Computed values

| crystal | symmetry | case | experimental value | method | result |
|---|---|---|---|---|---|
| ordered Mg$_{0.25}$Cd$_{0.5}$Zn$_{0.25}$Te | I$\bar{4}$ | - | - | DFT (PBEsol) | calculated direct band gap 1.005 eV |
| V$_2$H (divanadium hydride) | I4$_1$/amd | -1% (001) biaxial strain | unstrained VH0.5 (alloy): band gap 0 eV (a metal, no gap) | DFT (PBEsol) | calculated energy gap 0.00 eV |
| AlMn$_6$Si | Pm$\bar{3}$ | - | - | SevenNet-l3i5 (machine-learned potential) | longitudinal sound speed in the polycrystalline material 6.843 km s⁻¹; polycrystalline shear wave velocity 3.835 km s⁻¹; Debye characteristic temperature from elastic data 565.6 K |
| BC2N | Pmm2 | - | - | DFT (PBE) | volume 5.9 Å³/atom |